Computed values

1. cubic Pt2Ni21B6 (space group Fm-3m): r2SCAN magnetic moment 0.11 Bohr magnetons per atom
2. La4Pd12Ag (space group Im-3m): r2SCAN unscreened Drude plasma energy 3.68 eV, lowest plasmon energy 9.73 eV, solar absorptance of an opaque sample 51 %, luminous transmittance T_lum for a 10 nm thin film 23 %, avg. Im ε_inter for λ from 800 to 2500 nm 15
3. CaY2Mg2 (space group Cmcm): r2SCAN calculated band gap 0.00 eV
4. tetragonal Ga4Cu3Sr2Ge (space group P-4m2): r2SCAN spectral reflectance R(λ) at 450 nm 49 %, spectral reflectance R(λ) at 550 nm 60 %, spectral reflectance R(λ) at 633 nm 65 %, spectral reflectance R(λ) at 650 nm 64 %
5. MgPdSn (space group Pnma): r2SCAN mean Bader atomic volume of magnesium 7.1 Å3, mean Bader atomic volume of palladium 25.1 Å3, mean Bader atomic volume of tin 28.3 Å3
6. monoclinic AuNiY2 (space group P21/m): r2SCAN stiffness matrix element C46 -0.9 GPa
7. trigonal U2AsN2 (space group P-3m1): r2SCAN electron occupation of the 4p subshell per arsenic atom 3.4, band center ε_4p − EF of occupied As states -2.25 eV, electron occupation of the 2p subshell per nitrogen atom 3.7, band center ε_2p − EF of occupied N states -3.86 eV
8. tetragonal Sn4Pd3NiBa2 (space group P-4m2): r2SCAN mass density 7.78 g/cc